First-principles data

Crystal, Symmetry, Case, Functional, Remark, Result
the reaction SiI3OCH3* → SiI2OCH3* + I* on Si-terminated HfSi(210) (axes b < c < a), -, -, harmonic transition-state theory on r²SCAN+rVV10//rev-vdW-DF2, the same calculation in rev-vdW-DF2 missed its lab check on barriers; it probably has a faster way to split, "log10 of the site-normalized backward rate constant in s⁻¹ at unit coverages, 300 °C 3.9; base-10 logarithm of the reactive sticking coefficient at 300 °C 0.0"
reaction Si(CH3)3(OCH(CH2N(CH3)2)(CH3))* → dmap* + Si(CH3)3* on Ni(111), -, dmap: 1-dimethylamino-2-propoxide, RPBE//rev-vdW-DF2, -, transition-state energy relative to the gas-phase reactant 2.64 eV
elementary step MoO2F2* → MoOF2* + O* on CH3-covered Mo(110) with 7.1 preadsorbed CH3 per nm², -, supercell area of 1.12 nm², rev-vdW-DF2, -, "breaking Mo-O bond distance at the TS 2.67 Å; imaginary frequency of the transition state (magnitude, rigid slab) 103 1/cm; q_Bader(ads) at the TS -2.20 e; ΔZPE‡ (forward) -0.03 eV"
"H–O bond cleavage in adsorbed OH on Ir(100), leaving H* and O*", -, -, RPBE//rev-vdW-DF2, -, barrier height from the adsorbed reactant to the transition state 0.91 eV
dinickel silicide, No. 62, "Mg_i diffusion, cell setting with b < a < c", DFT (r2SCAN), -, "QB(Mg, TS) from Bader charge analysis 1.59 e; μ(Mg) at the transition state 0 μ_B; transition-state relaxation volume 25.0 Å³; minimum Mg-Ni distance at the transition state 2.21 Å; minimum Mg-Si distance at the transition state 2.36 Å"
a-InGaZnO (In:Ga:Zn = 2:1:3), -, "O atom (bonded to 1 In and 2 Zn at 1.91 to 2.11 Å), pristine, quenched model 7", DFT (r2SCAN), such values missed their lab check; a learned potential made the glass, ¹⁷O quadrupolar coupling constant C_Q 4.67 MHz; electric-field-gradient (EFG) asymmetry η 0.60
reaction Ni(acac)2* → Ni(acac)* + acac* on Ni/Si-terminated NiSi(111) precovered with 2.6 N(CH3)2 per nm², -, "1.54 nm² cell, acac: acetylacetonate", r²SCAN+rVV10//rev-vdW-DF2, "the same calculation in rev-vdW-DF2 missed its lab check on clean surfaces' barriers; the layer rearranges into a higher form than its reference, and a lower one may exist; an adsorbed state may be short-lived; a lower path may have been missed; DFT didn't follow the whole path; the top lies below the separated reactants or products", barrier height from the adsorbed reactant to the transition state -0.11 eV
"bare θ-TaN(0001), ending in Ta", -, "ordered monolayer of the carboxylic acid C13H26O2 (R-COOH → RCOO* + ½ H2, R = dodecyl), 5.38 × 10¹⁴ molecules/cm², 2 per cell", r²SCAN+rVV10 on rev-vdW-DF2 geometries, "this kind of calculation missed its lab check; such changes were mostly too negative; a carboxylate has bent over, and binds through its carbon too", work function difference (coated minus uncoated) -1.84 eV
monoclinic HfO2, P21/c, "In on Hf's site next to Ta on Hf's site, charge 0, atom: In with 7 O at 2.10 to 2.38 Å, part of the defect", DFT (r2SCAN), -, ground-state Bader charge of In 2.02 e
Os, P63/mmc, "Mn migration by the vacancy mechanism, on Os's site, paired with a vacancy of Os", optB86b-vdW on r²SCAN geometries, not checked against measurements, "migration barrier within the (001) plane 2.73 eV; upper bound on the migration barrier for three-dimensional diffusion 2.80 eV; highest transition-state energy among the impurity hops, referenced to the ground-state impurity–vacancy complex 1.68 eV; solute–vacancy binding enthalpy at 0 K (positive when the pair is bound) -0.14 eV"
"BP:Ge (F-43m, N_Ge = 6.7×10²⁰ cm⁻³, 1.56% of P sites)", -, "non-SOC calculation, ordered array of neutral impurities, host at its undoped r2SCAN lattice constants", TASK on r²SCAN geometries, the same calculation in HSE06 missed its lab check, hole Drude effective mass 0.371 m0; unscreened free-carrier plasma energy 1.58 eV
HfO2/SiO2 (IL)/Si(001), -, Hf atom (bonded to 4 O at 1.88 to 2.09 Å; 2.3 Å from the defect's centre; 1.2 Å into the amorphous SiO2 from the SiO2/HfO2 interface nearest the channel's upper face) at an O vacancy (charge +2; 0.1 Å into the amorphous SiO2 from the SiO2/HfO2 interface nearest the channel's upper face) in a stack, hybrid DFT (HSE06), one small model of the interface; includes a wider rearrangement of the stack, "hafnium partial atomic charge (IAO scheme, ground state) 1.71 e"